Computed values

F_Al in RuAl(100) (Al termination, depth 5.8 Å) was studied in r²SCAN+rVV10 on rescaled rev-vdW-DF2 geometries (remark: the same calculation in rev-vdW-DF2 missed its lab check on pure metals), where its F-for-Al substitutional energy with μ(F) = E(HF, gas) − ½E(H₂, gas) and μ(Al) = E(solid Al) per atom equals 6.00 eV.
Within r²SCAN-D4//ωB97X-D3(BJ), the gas-phase dissociation tBuSH → CH3C(CH2)(CH3)SH + H (parent molecule: tert-butanethiol) (remark: not checked against measurements) is found to have a bond cleavage energy at 0 K of 4.03 eV.